Simulation summary

Calculations on a tungsten interstitial in 4H-silicon carbide (4H polytype, charge +1, spin 1/2, about C3v symmetry, nucleus: Si with 4 C at 1.83 to 1.88 Å, 3.99 Å from the atom with the most spin, mean of 3 alike) with hybrid DFT (HSE06) yield a Voronoi atomic spin population ρ of 0.007 electrons, a p-projected spin magnetization within the atom's PAW sphere of -0.001 electrons and a d-projected spin magnetization within the atom's PAW sphere of 0.003 electrons.
Calculations on substitutional iron on the tin site in rutile tin dioxide (charge +1, spin 3/2, about D2h symmetry, nucleus: Sn with 6 O at 2.04 to 2.12 Å, 3.17 Å from the atom with the most spin, mean of 2 alike) with PBEsol on HSE06 geometries (remark: the ground state is unsure) yield a Voronoi atomic spin population ρ of 0.009 electrons.
With r²SCAN on HSE06 geometries, we obtain for substitutional niobium in diamond cubic silicon (charge -1, spin 1, about Td symmetry, nucleus: Si with 4 Si at 2.34 to 2.36 Å, 3.89 Å from the atom with the most spin, mean of 12 alike) a Voronoi atomic spin population ρ of 0.018 electrons.
With r²SCAN on HSE06 geometries, we obtain for a pair made of a gallium vacancy and substitutional tungsten on the indium site in monoclinic IGZO [P2/m, #10] (Ga and Zn ordered in rows, charge +2, spin 1, on the In site with 6 O at a mean 2.19 Å, about C1 symmetry, nucleus: O with 2 Ga at 1.89 to 2.17 Å and 2 Zn at 1.98 to 1.99 Å, 4.27 Å from the atom with the most spin) a Voronoi atomic spin population ρ of 0.078 electrons.
With PBEsol on HSE06 geometries, we obtain for a pair made of an oxygen vacancy and an oxygen vacancy in alpha-quartz silica [P3₂21, #154] (charge +1, spin 1/2, about C1 symmetry, nucleus: Si with 3 O at 1.62 to 1.64 Å and 1 Si at 2.41 Å, 2.41 Å from the atom with the most spin) (remark: this charge is never the stable one) a Voronoi atomic spin population ρ of 0.120 electrons.
With PBEsol on HSE06 geometries, we obtain for a phosphorus self-interstitial in zinc-blende gallium phosphide (charge 0, spin 1/2, about Cs symmetry, nucleus: P with 4 Ga at 2.32 to 2.36 Å, 3.79 Å from the atom with the most spin, mean of 2 alike) a Voronoi atomic spin population ρ of 0.017 electrons.
With DD-PBE0 on HSE06 geometries, we obtain for substitutional scandium on the indium site in bixbyite indium oxide (charge +1, spin 1/2, on the In site with 6 O at a mean 2.19 Å, about C1 symmetry, nucleus: Sc with 6 O at 2.06 to 2.21 Å, part of the defect, 2.19 Å from the atom with the most spin) a Voronoi atomic spin population ρ of -0.012 electrons.
With PBEsol on HSE06 geometries, we obtain for a pair made of an oxygen self-interstitial and substitutional silicon on the hafnium site in monoclinic hafnium oxide (charge +1, spin 1/2, about C1 symmetry, nucleus: Hf with 8 O at 2.03 to 2.68 Å, 2.68 Å from the atom with the most spin) a Voronoi atomic spin population ρ of -0.001 electrons.
Calculations on substitutional carbon on the silicon site in beta-silicon nitride (charge -3, spin 1/2, about C1 symmetry, nucleus: Si with 4 N at 1.73 to 1.77 Å, 3.03 Å from the atom with the most spin) with r²SCAN on HSE06 geometries (remark: this charge is never the stable one) yield a Voronoi atomic spin population ρ of 0.025 electrons.
Calculations on substitutional oxygen in diamond (carbon) (charge -1, spin 1/2, about Cs symmetry, nucleus: C with 3 C at 1.47 to 1.49 Å, with the most spin) with r²SCAN on HSE06 geometries yield a Voronoi atomic spin population ρ of 0.553 electrons.
With DD-PBE0 on HSE06 geometries, we obtain for substitutional chromium on the gallium site in wurtzite gallium nitride [P6₃mc, #186] (charge 0, spin 3/2, about C1 symmetry, nucleus: Cr with 4 N at 1.95 to 1.99 Å, part of the defect and with the most spin) a Voronoi atomic spin population ρ of 2.790 electrons.
Calculations on a pair made of a nitrogen vacancy and an oxygen-on-nitrogen antisite defect in sinoite (disilicon dinitride oxide) (charge +1, spin 1/2, about C1 symmetry, nucleus: Si with 1 O at 1.63 Å and 1 N at 1.74 Å, 2.56 Å from the atom with the most spin) with r²SCAN on HSE06 geometries (remark: this charge is never the stable one) yield a Voronoi atomic spin population ρ of 0.226 electrons.